crystal	symmetry	measured	functional	result
BiI3	P6322	BiI3 (AsI3 type, R-3): formation enthalpy -36 kcal/mol, or -0.39 eV/atom (298 K)	DFT (PBE)	energy of formation -0.40 eV/atom
Sc<sub>4</sub>Be<sub>5</sub>Si<sub>3</sub>	Pmm2, no. 25	-	DFT (PBE)	density 2.97 g/cm³; cohesive energy 4.53 eV/atom; states at Fermi level 0.49 per eV per atom
S<sub>5</sub>O<sub>8</sub>Cl<sub>6</sub>	C2, no. 5	-	r2SCAN+D4	volume 21.1 Å³/atom
double perovskite Ba2MnWO6	Fm-3m, cubic	-	r2SCAN meta-GGA	net moment 0.00 μB/atom
Cs2PdI3Cl	Amm2	-	r2SCAN+rVV10	volume 44.5 Å³/atom
PbFeF<sub>7</sub>	P2<sub>1</sub>, no. 4	-	r2SCAN+U	density 5.61 g/cm³; energy above competing phases 25 meV/atom
EuAg<sub>2</sub>SnSe<sub>4</sub>	I222, no. 23	-	r2SCAN+rVV10	density 6.42 g/cm³; energy above competing phases 34 meV/atom; cohesive energy 3.65 eV/atom
vacancy-ordered double perovskite Cs<sub>2</sub>ZrCl<sub>6</sub>	-	-	r2SCAN meta-GGA	net moment 0.00 μB/atom